First-principles data

gas-phase reaction Si(CH3)2(N(CH3)2)2 + Si(OH)(NH2)3 → Si(CH3)2(N(CH3)2)(OSi(NH2)3) + HN(CH3)2, second reactant: a molecular model of a silanol on nitride; surface modeled: silicon nitride by r²SCAN-D4//ωB97X-D3(BJ) (remark: not checked against measurements) → enthalpy of reaction at 298 K -70.2 kJ/mol
gas-phase reaction Al(CH3CH(CH2)CH3)2(acac) → Al(CH3CH(CH2)CH3)(acac) + CH3CH(CH2)CH3, acac: acetylacetonate by CCSD(T)//PBE0-D3(BJ) (remark: not checked against measurements) → reaction enthalpy at 298 K 308.3 kJ/mol
gas-phase silylation ScCp3 + SiH4 → Sc(SiH3)Cp2 + CpH by PW6B95-D3(BJ)//ωB97X-D3(BJ) (remark: not checked against measurements) → enthalpy of reaction at 298 K 112.3 kJ/mol
gas-phase reaction Si(CH3)3(OH) → C2H6 + Si(CH3)(OH) by r²SCAN-D4//PBE0-D3(BJ) (remark: not checked against measurements) → reaction enthalpy at 298 K 247.8 kJ/mol
gas-phase reaction WOCl4 → WOCl3 + Cl by rev-vdW-DF2//PBE0-D3(BJ) → reaction enthalpy at 298 K 315.2 kJ/mol
gas-phase oxidative addition RhCp + Si2H6 → Rh(SiH3)2Cp by ωB97M-V//ωB97X-D3(BJ) (remark: this method missed its lab check on transition metals' reaction enthalpies) → enthalpy of reaction at 298 K -203.8 kJ/mol, Gibbs free energy of the products relative to the reactants at 100 °C and 1 bar -144.2 kJ/mol, Gibbs free energy of the products relative to the reactants at 200 °C and 1 bar -127.4 kJ/mol, Gibbs free energy of the products relative to the reactants at 300 °C and 1 bar -110.7 kJ/mol, Gibbs free energy of the products relative to the reactants at 400 °C and 1 bar -94.1 kJ/mol
gas-phase addition of NH3 to CrO2Cl2 to form CrO(NH2)(OH)Cl2 by PBE0-D3(BJ)//ωB97X-D3(BJ) (remark: not checked against measurements; a species has a lower, rearranged form) → enthalpy of reaction at 298 K 77.3 kJ/mol
the gas-phase protolysis AlH(CH3)2 + CH3OH → AlH(CH3O)(CH3) + CH4 by r²SCAN-D4//ωB97X-D3(BJ) → enthalpy of reaction at 298 K -149.3 kJ/mol